Computed values

Calculations on Na2AgNdI6 (space group R3) with r²SCAN+rVV10 yield a volume of 38.4 Å³ per atom.
With r²SCAN, we obtain for Ga2FeZr6 (space group P-62m) an electrons per atom (filled shells, Ga 4p) of 2.5 and a band centre from the Fermi level (filled shells, Ga 4p) of -1.98 eV.